MoNbTe$_4$, 2D form, ε$_{biax}$ = +1% in plane by LDA → electron work function 5.29 eV
HfPtS2Te2, sheet, +1% uniaxial strain in its plane, at right angles to a shortest lattice vector by PBEsol (remark: doubtful) → electron work function 4.52 eV